Relaxed structures from a DFT study of ZrBr4 adsorbed on Si-terminated ZrSi2(021) (axes c < a < b)

They can include metastable forms and reference structures, such as a clean host or a free molecule. Learned potentials proposed many of the starting structures, and made any amorphous part.

A slab (Br4Si36Zr19), relaxed in rev-vdW-DF2 with the first 30 atoms held:
59
Lattice="9.9472 0 0 -3.7619 9.2084 0 0 0 25" pbc="T T F"
Si 2.498 0.55 6
Si 4.559 3.619 6
Si 6.621 6.689 6
Si 7.399 1.712 6.352
Si -0.487 4.781 6.352
Si 1.575 7.851 6.352
Zr 9.669 0.187 7.045
Zr 1.783 3.256 7.045
Zr 3.845 6.326 7.045
Zr 4.782 1.242 7.301
Zr 6.844 4.311 7.301
Zr -1.041 7.381 7.301
Si -0.833 2.787 7.994
Si 1.229 5.856 7.994
Si 3.291 8.926 7.994
Si 2.007 0.879 8.345
Si 4.068 3.949 8.345
Si 6.13 7.018 8.345
Si 5.917 2.707 9.291
Si -1.969 5.777 9.291
Si 0.093 8.846 9.291
Si 8.756 0.8 9.642
Si 0.871 3.869 9.642
Si 2.932 6.939 9.642
Zr 3.141 2.345 10.335
Zr 5.202 5.414 10.335
Zr -2.683 8.484 10.335
Zr 6.14 0.33 10.591
Zr 8.202 3.4 10.591
Zr 0.316 6.469 10.591
Si 0.51 1.883 11.304
Si 2.573 4.954 11.304
Si 4.634 8.023 11.278
Si -2.46 6.106 11.647
Si 5.408 3.034 11.66
Si -0.401 9.193 11.66
Si 7.263 1.819 12.574
Si -0.617 4.869 12.587
Si 1.425 7.936 12.574
Si 2.266 2.933 13.046
Si 4.319 5.997 13.034
Si -3.557 9.081 13.034
Zr 6.652 4.439 13.614
Zr -1.232 7.51 13.615
Zr 4.589 1.372 13.686
Zr 3.734 8.627 13.864
Zr -0.372 2.498 14
Zr 1.671 5.538 14.001
Si 1.914 0.904 14.485
Si 4.011 4.026 14.485
Si 5.961 7.132 14.539
Si 7.023 1.946 14.894
Si -0.921 5.073 14.903
Si 1.214 8.11 14.894
Zr 2.383 2.855 16.462
Br 4.568 1.388 16.673
Br -0.203 2.294 16.82
Br 1.938 5.465 16.823
Br 2.529 2.753 19.006
